Simulation summary

Compound, Space group, Method, Remark, Highest zone-center phonon [cm⁻¹]
YLaCu, Cmcm, DFT (PBEsol), without LO-TO splitting, 142
MgAg2GeS4, P-42m, DFT (PBEsol), without LO-TO splitting, 353